First-principles data

Within DFT (r2SCAN), trigonal Sr$_{2}$In$_{6}$Ga (#164) (remark: doubtful) is found to have a DOS within ~0.2 eV of E$_{F}$ of 0.372 states/eV per atom.

La4InSbSe2 (P2/m) was studied in HISS, where its DOS within ~0.2 eV of E$_{F}$ equals 0.249 states/eV per atom.